Simulation summary

ScTiRu2 (space group P4/mmm), (210) face by GGA-PBEsol => work function 3.82 eV
Sc2Cd2O (space group P4/nmm), (102) face by r2SCAN+rVV10 => work function 3.50 eV
Ta5W4B2 (space group P4/mbm), (112) face by r²SCAN => work function 4.13 eV
TaIrAl (space group Cmcm), (100) face by r²SCAN => work function 4.31 eV